At the DFT (PBEsol) level, Ra2NaO6Cl in #225 shows an atomic volume of 13.6 A^3/atom.

According to r2SCAN meta-GGA, IrSrRbH6 in #216 has an atomic volume of 13.8 A^3/atom.

According to r2SCAN meta-GGA, Bi2Mn2Ca in #11 (remark: not the ground state; doubtful) has an atomic volume of 26.1 A^3/atom.

According to SG4, HgSr2As2 in #36 has an atomic volume of 27.9 A^3/atom.

According to DFT (PBEsol), La2GaSn in Amm2 has an atomic volume of 29.0 A^3/atom.

According to PET-OMAD-S (machine-learned potential), LiO8 in #5 ((001) biaxial strain, ε = -1.6%) has an atomic volume of 10.4 A^3/atom.

At the PET-OMat-S (machine-learned potential) level, Ag2HgGeTe4 in I-42m shows an atomic volume of 33.3 A^3/atom.

According to r2SCAN+SOC, Zn3Pd in #194 has an atomic volume of 13.9 A^3/atom.

At the r2SCAN meta-GGA level, InCo in #221 shows an atomic volume of 15.0 A^3/atom.

At the rSCAN level, Cu3V in #221 shows an atomic volume of 12.6 A^3/atom.

According to PET-OMAD-S (machine-learned potential), GaB2P3 in P3m1 (remark: doubtful: the cell isn't fully relaxed) has an atomic volume of 14.1 A^3/atom.

At the PET-OMAD-S (machine-learned potential) level, Al3Ru in #136 shows an atomic volume of 17.1 A^3/atom.

According to SevenNet-l3i5 (machine-learned potential), NiPt2Fe in #123 has an atomic volume of 13.8 A^3/atom.

According to HSE06 hybrid DFT, MgNiO2 in I41/amd (-1% biaxial strain in the (001) plane) (remark: not the ground state) has an atomic volume of 9.1 A^3/atom.

According to DFT-LDA, AlCd2AgTe4 in #121 (at a pressure of 1.5 GPa) has an atomic volume of 30.0 A^3/atom.

At the PET-OMat-S (machine-learned potential) level, In2Co3Ge2 in #71 shows an atomic volume of 15.6 A^3/atom.